DFT results

PtPS(100) surface (Pbcn); HSE06, as a correction to r²SCAN+rVV10; ionisation energy by HSE06 6.10 eV; electron affinity by HSE06 3.71 eV
CuIn2AsTe2(001) surface (I-4m2); HSE06, as a correction to r²SCAN+rVV10; ionisation energy by HSE06 5.02 eV; electron affinity by HSE06 at the most stable face 4.24 eV
NaTbO2(100) surface (I4_1/amd); HSE06, as a correction to r²SCAN+rVV10 (remark: 4f levels left out); ionisation energy by HSE06 5.46 eV; electron affinity by HSE06 -0.18 eV
monoclinic YO(OH), (001) surface plane, atoms: as cut; HSE06, as a correction to r²SCAN+rVV10; ionisation energy by HSE06 8.66 eV; electron affinity by HSE06 2.84 eV
CuHg2GaS4 (I-42m), (001) surface; HSE06, as a correction to r²SCAN+rVV10 (remark: about 0.6 eV more on a face of like energy); ionisation energy by HSE06 5.47 eV; electron affinity by HSE06 at the most stable face 4.41 eV
TiNF(001) surface (Pmmn); HSE06, as a correction to r²SCAN+rVV10; ionisation energy by HSE06 7.03 eV; electron affinity by HSE06 5.29 eV
Ni2Mn3O8(110) surface (C2/m); HSE06, as a correction to r²SCAN+U+rVV10; ionisation energy by HSE06 7.46 eV; electron affinity by HSE06 4.59 eV
Ag2HgSiSe4(001) surface (I-42m); HSE06, as a correction to r²SCAN+rVV10; ionisation energy by HSE06 5.37 eV; electron affinity by HSE06 at the most stable face 4.34 eV
K2HoF5(101) surface (Pnma); HSE06, as a correction to r²SCAN+rVV10 (remark: 4f levels left out); ionisation energy by HSE06 8.68 eV; electron affinity by HSE06 -0.67 eV
TiGeO4(100) surface (Cmmm); HSE06, as a correction to r²SCAN+rVV10; ionisation energy by HSE06 8.65 eV; electron affinity by HSE06 at the most stable face 5.73 eV
CuIn3P2Te2(001) surface (P-4m2); HSE06, as a correction to r²SCAN+rVV10; ionisation energy by HSE06 5.06 eV; electron affinity by HSE06 at the most stable face 4.08 eV
rhombohedral Al4C3(0001) surface, atoms: as cut; HSE06, as a correction to r²SCAN+rVV10; ionisation energy by HSE06 3.90 eV; electron affinity by HSE06 1.74 eV
Li2HfTeO6(11-20) surface (R3); HSE06, as a correction to r²SCAN+rVV10 (remark: a learned potential puts a cut that couldn't be used 0.18 J/m² lower); ionisation energy by HSE06 8.97 eV; electron affinity by HSE06 at the most stable face 3.82 eV
MgZn2Te3(010) surface (Cc); HSE06, as a correction to r²SCAN+rVV10; ionisation energy by HSE06 5.89 eV; electron affinity by HSE06 3.30 eV
Pb4(CO3)Cl6·H2O(110) surface (P2_1/m); HSE06, as a correction to r²SCAN+rVV10; ionisation energy by HSE06 7.73 eV; electron affinity by HSE06 3.19 eV
Mo2TeSe3(0001) surface (P3m1); HSE06, as a correction to r²SCAN+rVV10 (remark: edges about 0.4 eV deeper on a face of like energy); ionisation energy by HSE06 4.75 eV; electron affinity by HSE06 3.82 eV
NiWO4(010) surface (P2/c); HSE06, as a correction to r²SCAN+rVV10; ionisation energy by HSE06 7.46 eV; electron affinity by HSE06 at the most stable face 3.56 eV
enargite Cu3AsS4(110) surface; HSE06, as a correction to r²SCAN+rVV10 (remark: about 0.4 eV more on a face of like energy); ionisation energy by HSE06 5.39 eV; electron affinity by HSE06 at the most stable face 4.42 eV
LiGe2N3 (Cmc21), (110) surface; HSE06, as a correction to r²SCAN+rVV10 (remark: about 0.4 eV more on a face of like energy); ionisation energy by HSE06 6.50 eV; electron affinity by HSE06 at the most stable face 2.09 eV
CdIn2Te2Se2(100) surface (C2); HSE06, as a correction to r²SCAN+rVV10; ionisation energy by HSE06 6.31 eV; electron affinity by HSE06 at the most stable face 4.73 eV
beta-Ga2Se3(010) surface; HSE06, as a correction to r²SCAN+rVV10; ionisation energy by HSE06 5.89 eV; electron affinity by HSE06 3.75 eV
calcium ferrite-type SrIn2O4(010) surface; HSE06, as a correction to r²SCAN; ionisation energy by HSE06 6.20 eV; electron affinity by HSE06 2.69 eV
ZnBeSi2N4(110) surface (I-4); HSE06, as a correction to r²SCAN+rVV10 (remark: from the mean of two faces 0.9 eV apart); ionisation energy by HSE06 7.24 eV; electron affinity by HSE06 2.44 eV
orthorhombic BaPbO3(101) surface; HSE06, as a correction to r²SCAN+rVV10 (remark: from the mean of two faces 1.6 eV apart; about 1.6 eV more on a face of like energy); ionisation energy by HSE06 5.31 eV; electron affinity by HSE06 4.78 eV